Computed values

Task: estimate the r²SCAN result for Al2PBi (I-42d, No. 122) (uniaxial strain ε = +1.5% along [001]).
Answer: calculated minimum direct band gap 1.309 eV

Task: estimate the LDA result for SbNS (P2_1/c, No. 14).
Answer: calculated minimum direct band gap 1.075 eV

Q: What does optB86b-vdW give for SrMg2H6 (P4/mmm, No. 123) (P = 12 GPa)?
A: The calculated minimum direct band gap is 2.672 eV.

Q: What does HSE06+D3 give for Bi4Sb2S3 (P-3m1) (+0.75% biaxial strain in the (0001) plane)?
A: The calculated minimum direct band gap is 0.944 eV, the strain energy is 1.041 meV per atom and the half-trace of the in-plane stress tensor (compression negative) is 0.774 GPa.